Calculated properties

| Compound | System | Theory | Remark | Result |
|---|---|---|---|---|
| interstitial H near the interface of SiO2 on the polar faces of 4H-SiC (model 3) | 2.4 Å into the amorphous SiO2 from interface 2, the C face, (000-1), of 4H-SiC against SiO2, bonded to 1 O at charge +1, bonded to 1 O at charge -1 | r2SCAN | one site in one model; includes a wider rearrangement of the stack; its rebonding leaves an atom further out short of a bond; involves a charge that breaks a bond of the interface's own; the H stays a proton, with its electrons on the stack's own atoms; its depth differs with its charge; the same calculation in HSE06 missed its lab check | +1/0 CTL referenced to the 4H-SiC VBM 0.36 eV |
| C on Si's site near the interface of Al2O3 on 4H-SiC(0001) | 0.6 Å into the 4H-SiC from interface 2, the C face, (000-1), of 4H-SiC against Al2O3, at a site bonded to 4 C | HISS | one site in one model; a metastable level in HSE06; includes a wider rearrangement of the stack; the same calculation in HSE06 missed its lab check | +2/-1 CTL referenced to the 4H-SiC VBM 1.92 eV; +1/0 CTL referenced to the 4H-SiC VBM 2.09 eV; 0/-1 CTL referenced to the 4H-SiC VBM 1.89 eV |